According to r²SCAN-D4//ωB97X-D3(BJ), the reactant complex of the gas-phase reaction Mo(MeCp)(CO)(NO) + SiH3OH → MoH(OSiH3)(MeCp)(CO)(NO) (singlet; second reactant: a molecular model of a lone silanol, in its smallest model; surface modeled: silica) (remark: not checked against measurements) has a H_rel (298 K, separated reactants as zero) of -161.5 kJ/mol. At the PBE0-D3(BJ)//ωB97X-D3(BJ) level, the reactant complex of the gas-phase reaction Ru(C2H5)Cp(CO)2 + HOSiH2OSiH2OH → Ru(OSiH2OSiH2OH)Cp(CO)2 + C2H6 (singlet; second reactant: a molecular model of a pair of neighbouring silanols; surface modeled: silica) (remark: not checked against measurements) shows a H_rel (298 K, separated reactants as zero) of -29.5 kJ/mol. According to PW6B95-D3(BJ)//ωB97X-D3(BJ), the product complex for the gas-phase abstraction reaction InCl3 + SiH3 → InCl2 + SiH3Cl (spin multiplicity 2) (remark: not checked against measurements) has a H_rel (298 K, separated reactants as zero) of -129.9 kJ/mol. At the PBE0-D3(BJ)//ωB97X-D3(BJ) level, the reactant complex of the gas-phase protolysis TiI4 + HN(CH3)2 → Ti(N(CH3)2)I3 + HI (singlet) (remark: not checked against measurements) shows a H_rel (298 K, separated reactants as zero) of -70.2 kJ/mol. According to PW6B95-D3(BJ)//ωB97X-D3(BJ), the association complex formed by PtCl2(CO)2 and Al(CH3)3 in the gas phase before they exchange ligands to yield Pt(CH3)Cl(CO)2 and Al(CH3)2Cl (in the singlet electronic state) (remark: not checked against measurements) has a H_rel (298 K, separated reactants as zero) of -46.8 kJ/mol. According to r²SCAN-D4//ωB97X-D3(BJ), the reactant complex of the gas-phase abstraction Ru(chd)(CO)3 + CH3 → Ru(cyclo[CH2CHCHCHCHCH])(CO)3 + CH4 (doublet; chd: 1,3-cyclohexadiene) (remark: not checked against measurements) has a H_rel (298 K, separated reactants as zero) of -2.6 kJ/mol. According to r²SCAN-D4//ωB97X-D3(BJ), the product complex of the gas-phase protolysis MoCp(CO)2(NO) + HI → MoI(CO)2(NO) + CpH (in the singlet electronic state) (remark: not checked against measurements) has a H_rel (298 K, separated reactants as zero) of 16.1 kJ/mol. According to PW6B95-D3(BJ)//ωB97X-D3(BJ) (ωB97X-V for some structures), an intermediate of the gas-phase ligand exchange WOF4 + AlH(CH3)2 → WH(O)F3 + Al(CH3)2F (singlet, with both the old and the new bonds) (remark: not checked against measurements) has a H_rel (298 K, separated reactants as zero) of -143.5 kJ/mol. According to r²SCAN-D4//ωB97X-D3(BJ), the encounter complex in the gas-phase protolytic reaction of NbF5 with HCOOH yielding Nb(HCOO)F4 and HF (in the singlet electronic state) (remark: not checked against measurements) has a H_rel (298 K, separated reactants as zero) of -97.4 kJ/mol. At the ωB97M-V//ωB97X-D3(BJ) level, the reactant-side complex in the gas-phase protolytic ligand exchange WCl5 + CH3CH(CH3)OH → W(CH3CH(CH3)O)Cl4 + HCl (spin multiplicity 2) (remark: not checked against measurements; strong spin-orbit coupling is left out) shows a H_rel (298 K, separated reactants as zero) of -93.2 kJ/mol. At the ωB97M-V//ωB97X-D3(BJ) level, the reactant complex of the gas-phase ligand exchange AlF3 + SiH2I2 → AlF2I + SiH2FI (singlet) (remark: not checked against measurements) shows a H_rel (298 K, separated reactants as zero) of -55.6 kJ/mol. At the PBE0-D3(BJ)//ωB97X-D3(BJ) level, the reactant complex of the gas-phase reaction Al(CH3CH(CH3)O)(CH3)2 + cyclo[NHSiH2NHSiH2] → Al(NHSiH2NHSiH2CH3)(CH3CH(CH3)O)(CH3) (singlet; second reactant: a molecular model of a silazane ring of two Si; surface modeled: silicon nitride) (remark: not checked against measurements; a structure keeps a stray imaginary mode) shows a H_rel (298 K, separated reactants as zero) of -94.0 kJ/mol. At the PW6B95-D3(BJ)//ωB97X-D3(BJ) level, the post-reactive complex for Al(CH3)2Cl + AlI3 → Al(CH3)ClI + Al(CH3)I2 (ligand exchange, gas phase) (in the singlet electronic state) (remark: not checked against measurements) shows a H_rel (298 K, separated reactants as zero) of -129.8 kJ/mol. At the r²SCAN-D4//ωB97X-D3(BJ) level, the post-reactive complex for RuCl2(CO)3 + AlH3 → RuHCl(CO)3 + AlH2Cl (ligand exchange, gas phase) (in the singlet electronic state) (remark: not checked against measurements) shows a H_rel (298 K, separated reactants as zero) of -350.4 kJ/mol. According to PW6B95-D3(BJ)//ωB97X-D3(BJ), an intermediate of the gas-phase ligand exchange Mo(CH2CHCH2)Cp(CO)2 + BH3 → MoHCp(CO)2 + BH2CH2CHCH2 (spin singlet, original and newly formed bonds coexisting) (remark: not checked against measurements) has a H_rel (298 K, separated reactants as zero) of -61.1 kJ/mol. According to PBE0-D3(BJ)//ωB97X-D3(BJ), a gas-phase ligand-exchange intermediate (reactants WF6 + AlCl3, products WClF5 + AlCl2F) (spin singlet, original and newly formed bonds coexisting) (remark: not checked against measurements) has a H_rel (298 K, separated reactants as zero) of -21.9 kJ/mol. At the ωB97M-V//ωB97X-D3(BJ) level, the reactant complex of the gas-phase ligand exchange Rh(acac)3 + AlH3 → RhH(acac)2 + AlH2(acac) (singlet; acac: acetylacetonate) (remark: not checked against measurements) shows a H_rel (298 K, separated reactants as zero) of -95.7 kJ/mol. At the PW6B95-D3(BJ)//ωB97X-D3(BJ) level, the product complex of the gas-phase ligand exchange Rh(acac)(cod) + BH3 → RhH(cod) + BH2OC(CH3)(CHC(CH3)(O)) (singlet; acac: acetylacetonate, cod: 1,5-cyclooctadiene) (remark: not checked against measurements) shows a H_rel (298 K, separated reactants as zero) of -111.2 kJ/mol. At the PBE0-D3(BJ)//ωB97X-D3(BJ) level, the product complex of the gas-phase abstraction ReF6 + SiH3 → ReF5 + SiH3F (triplet) (remark: not checked against measurements; strong spin-orbit coupling is left out) shows a H_rel (298 K, separated reactants as zero) of -290.6 kJ/mol. At the r²SCAN-D4//ωB97X-D3(BJ) level, the reactant complex of the gas-phase reaction HfCp2Cl2 + Si(O)(OSiH3)2 → Hf(OSi(OSiH3)2(cyclo[CHCHCHCHCH]))CpCl2 (singlet; second reactant: a molecular model of a silanone, which is an Si=O; surface modeled: silica) (remark: not checked against measurements) shows a H_rel (298 K, separated reactants as zero) of -75.6 kJ/mol. At the ωB97M-V//ωB97X-D3(BJ) level, the reactant complex of the gas-phase abstraction Pt(CH3)2(cod) + Cl → Pt(CH2)(CH3)(cod) + HCl (doublet; cod: 1,5-cyclooctadiene) (remark: not checked against measurements) shows a H_rel (298 K, separated reactants as zero) of -141.0 kJ/mol. At the PBE0-D3(BJ)//ωB97X-D3(BJ) level, the reactant complex of the gas-phase ligand exchange In(CH3)3 + Al(CH3)2Cl → In(CH3)2Cl + Al(CH3)3 (singlet) (remark: not checked against measurements) shows a H_rel (298 K, separated reactants as zero) of -67.8 kJ/mol. According to PW6B95-D3(BJ)//ωB97X-D3(BJ), the SnCl2···SiH3 pre-reaction complex for gas-phase abstraction leading to SnCl + SiH3Cl (spin multiplicity 2) (remark: not checked against measurements) has a H_rel (298 K, separated reactants as zero) of -81.0 kJ/mol. At the PBE0-D3(BJ)//ωB97X-D3(BJ) level, the reactant complex of the gas-phase protolysis Rh(acac)(cod) + CH3OH → Rh(CH3O)(cod) + Hacac (singlet; Hacac: acetylacetone (enol), acac: acetylacetonate, cod: 1,5-cyclooctadiene) (remark: not checked against measurements) shows a H_rel (298 K, separated reactants as zero) of -27.2 kJ/mol. At the PW6B95-D3(BJ)//ωB97X-D3(BJ) level, the complex of ReF6 with atomic hydrogen that precedes the gas-phase abstraction yielding ReF5 and HF (multiplicity = 3) (remark: not checked against measurements; strong spin-orbit coupling is left out) shows a H_rel (298 K, separated reactants as zero) of 0.3 kJ/mol. According to PBE0-D3(BJ)//ωB97X-D3(BJ), the reactant-side complex (gas-phase addition, WOCl4 + H2O → W(OH)2Cl4) (in the singlet electronic state) (remark: not checked against measurements) has a H_rel (298 K, separated reactants as zero) of -56.8 kJ/mol. According to PBE0-D3(BJ)//ωB97X-D3(BJ), the reactant complex of the gas-phase oxidative addition Co(CO)3 + SiH2Cl2 → CoH(SiHCl2)(CO)3 (doublet) (remark: not checked against measurements) has a H_rel (298 K, separated reactants as zero) of -34.3 kJ/mol. At the ωB97M-V//ωB97X-D3(BJ) level, the reactant complex of the gas-phase reaction Ru(tmm)(CO)2 + Si(OOH)(OSiH3)3 → RuH(OOSi(OSiH3)3)(tmm)(CO)2 (singlet; second reactant: a molecular model of a hydroperoxide; surface modeled: silica; tmm: trimethylenemethane) (remark: not checked against measurements) shows a H_rel (298 K, separated reactants as zero) of -140.1 kJ/mol. According to r²SCAN-D4//ωB97X-D3(BJ), a gas-phase ligand-exchange intermediate (reactants TiI4 + BCl3, products TiClI3 + BCl2I) (spin singlet, original and newly formed bonds coexisting) (remark: not checked against measurements) has a H_rel (298 K, separated reactants as zero) of 44.2 kJ/mol. At the PW6B95-D3(BJ)//ωB97X-D3(BJ) level, the reactant complex of the gas-phase abstraction Ir(EtCp)(cod) + H → Ir(cyclo[C(CH2CH2)CHCHCHCH])(cod) + H2 (doublet; cod: 1,5-cyclooctadiene) (remark: not checked against measurements) shows a H_rel (298 K, separated reactants as zero) of -0.7 kJ/mol. At the ωB97M-V//ωB97X-D3(BJ) level, the reactant complex of the gas-phase ligand exchange AlCl3 + Al(N(CH3)2)3 → Al(N(CH3)2)Cl2 + Al(N(CH3)2)2Cl (in the singlet electronic state) (remark: not checked against measurements) shows a H_rel (298 K, separated reactants as zero) of -42.1 kJ/mol. According to r²SCAN-D4//ωB97X-D3(BJ), the reactant complex of the gas-phase reaction Al(CH3CH(CH3)O)(CH3)2 + cyclo[CH2SiH2CH2SiH2] → Al(CH2SiH2CH2SiH2OCH(CH3)2)(CH3)2 (singlet; second reactant: a molecular model of a carbosilane ring of two Si; surface modeled: a low-k organosilicate) (remark: not checked against measurements) has a H_rel (298 K, separated reactants as zero) of -28.5 kJ/mol.